[r2SCAN+D3(BJ)-ATM] rhombohedral CaLi2Na2P2 (space group R-3m, No. 166), on the lattice of Na2Li2SrP2: lowest q = 0 optical phonon frequency ν_opt (minus sign if imaginary) = 124.7 cm^-1, average electronic part of the relative permittivity = 6.597, static refractive index n(0) averaged over directions = 2.568
[r²SCAN] monoclinic GaInSSe2 (space group Cc, No. 9), -1% biaxial strain in the (010) plane: lowest q = 0 optical phonon frequency ν_opt (minus sign if imaginary) = 50.21 cm^-1, average electronic part of the relative permittivity = 6.373, static refractive index n(0) averaged over directions = 2.525
[PBEsol] monoclinic Sc2SiGeO7 (space group Cm, No. 8), -1.5% biaxial strain in the (001) plane: lowest q = 0 optical phonon frequency ν_opt (minus sign if imaginary) = 120.1 cm^-1, average electronic part of the relative permittivity = 3.740, static refractive index n(0) averaged over directions = 1.934
[LDA] AlGa2NAs2 (space group Imm2): lowest q = 0 optical phonon frequency ν_opt (minus sign if imaginary) = 63.53 cm^-1
[PBEsol] orthorhombic AuTa (space group Cmme, No. 67), at 10 GPa: lowest q = 0 optical phonon frequency ν_opt (minus sign if imaginary) = 54.53 cm^-1
[r²SCAN] AlGa2PAs2 (space group I-4m2): lowest q = 0 optical phonon frequency ν_opt (minus sign if imaginary) = 88.19 cm^-1, average electronic part of the relative permittivity = 9.611, static refractive index n(0) averaged over directions = 3.100
[HSE06] tetragonal GaPtZr4 (space group I422, No. 97): lowest q = 0 optical phonon frequency ν_opt (minus sign if imaginary) = 55.86 cm^-1
[r²SCAN] Ta5W (space group P-3m1): lowest q = 0 optical phonon frequency ν_opt (minus sign if imaginary) = 102.9 cm^-1
[PBEsol] ScAgGa (space group P-6m2): lowest q = 0 optical phonon frequency ν_opt (minus sign if imaginary) = 94.25 cm^-1
[r²SCAN] hexagonal InKO2 (space group P63/mmc, No. 194), +2% biaxial strain in the (11-20) plane, other dimensions held: lowest q = 0 optical phonon frequency ν_opt (minus sign if imaginary) = 47.85 cm^-1, average electronic part of the relative permittivity = 3.621, static refractive index n(0) averaged over directions = 1.903
[MACE-MPA-0 (machine-learned potential)] hexagonal GaNi3Si2 (space group P6/mmm, No. 191): lowest q = 0 optical phonon frequency ν_opt (minus sign if imaginary) = 99.88 cm^-1
[SevenNet-0 (machine-learned potential)] rhombohedral ZnHg2MgSe4 (space group R3m, No. 160), +1.6% uniaxial strain along [0001]: lowest q = 0 optical phonon frequency ν_opt (minus sign if imaginary) = 22.38 cm^-1
[PET-OMat-S (machine-learned potential)] trigonal GaIn5P5As (space group P3m1, No. 156), +2% biaxial strain in the (11-20) plane: lowest q = 0 optical phonon frequency ν_opt (minus sign if imaginary) = 33.23 cm^-1
[HSE06+D3] rhombohedral Cu2TeBr6 (space group R-3, No. 148), -1.2% uniaxial strain along [1-100]: lowest q = 0 optical phonon frequency ν_opt (minus sign if imaginary) = 39.11 cm^-1
[PET-OMat-S (machine-learned potential)] Mg3SnSe4 (space group P4/mmm): lowest q = 0 optical phonon frequency ν_opt (minus sign if imaginary) = 48.71 cm^-1
[PET-OMat-S (machine-learned potential)] rhombohedral Mg2SbN (space group R-3m, No. 166): lowest q = 0 optical phonon frequency ν_opt (minus sign if imaginary) = 79.63 cm^-1